Compound & Case & Method & Remark & ⁶⁹Ga isotropic hyperfine coupling [MHz] & ⁶⁹Ga anisotropic hyperfine parameter b (A∥ = a + 2b) [MHz] \\
\hline
hexagonal GaN & B at the Ga position, charge +1, spin 1/2, about C3v symmetry, nucleus: Ga with 4 N at 1.93 to 2.05 Å, 5.2 Å from the atom with the most spin, mean of 3 alike & r2SCAN on HSE06 geometries & the isotropic part lacks core polarization; in a test radical the isotropic part was over 25% off the all-electron value & -10.2 & 1.16 \\
beta-Ga$_{2}$O$_{3}$ & F-C pair (F$_{O}$–C$_{O}$), charge 0, spin 1/2, on the O site with 3 Ga at a mean 1.91 Å and the O site with 3 Ga at a mean 1.87 Å, about C1 symmetry, nucleus: Ga with 3 O at 1.87 to 1.91 Å and 1 C at 1.89 Å, 1.89 Å from the atom with the most spin & DD-PBE0 on HSE06 geometries & this charge is never the stable one; the isotropic part lacks core polarization & -181 & 6.44 \\